Simulation summary

When the yttrium palladium antimonide YPd$_2$Sb (space group P6$_3$/mmc, No. 194) is calculated with hybrid DFT (HSE06), the theoretical band gap is 0.0 eV. When a (110)-oriented surface of Fe-Al compound Fe$_2$Al (space group I4$_1$/amd, No. 141) (film thickness 7.6 Å) is calculated with r²SCAN+rVV10, the theoretical band gap is 0.0 eV. When the Sc-Ir-Sn compound Sc$_3$Ir$_2$Sn (space group P4/mmm, No. 123) is calculated with HISS+SOC, the theoretical band gap is 0.0 eV. When the gallium aluminum phosphide GaAl$_2$P$_3$ (space group C222$_1$, No. 20) is calculated with DFT (LDA), the theoretical band gap is 1.5 eV.